First-principles data

## tetragonal NaLiCuPS4 (space group I-4)
r2SCAN results
static dielectric constant ε_0: 8.3

## tetragonal CsRbTe (cesium rubidium telluride) (space group P4/nmm), -1.5% isotropic strain within the (001) plane
PBEsol results
static dielectric constant ε_0: 6.0